Simulation summary

ωB97X-D3(BJ) gives the transition state of the gas-phase ligand exchange Rh(acac)(cod) + SiH(CH3)3 → RhH(cod) + Si(CH3)3(OC(CH3)(CHC(CH3)(O))) (singlet path; acac: acetylacetonate, cod: 1,5-cyclooctadiene) a bond-breaking Rh···O distance of 2.11 Å, a breaking-bond Rh-O MBO of 0.38, a bond-breaking Si···H distance of 1.62 Å, a breaking-bond Si-H MBO of 0.56, a r(Rh–H) for the bond being formed of 1.67 Å and a forming-bond Rh-H Mayer BO of 0.39.